Calculated properties

- rhombohedral Sb$_2$S$_3$ (diantimony trisulfide) in R$\bar{3}$m, +1.5% biaxial strain in the (0001) plane: r2SCAN+D4 ΔE vs. the undeformed cell 3.770 meV/atom, mean biaxial stress (tension positive) 1.647 GPa